First-principles data

1. H-terminated AlN(0001), reaction AlCH3(g) + H* → AlH(CH3)* (insertion in a surface bond) at a surface Al atom, 3/4 ML H, 1.00 nm² supercell: r2SCAN+rVV10 length of the new Al-Al bond in the product 2.56 Å, length of the new Al-H bond in the product 1.58 Å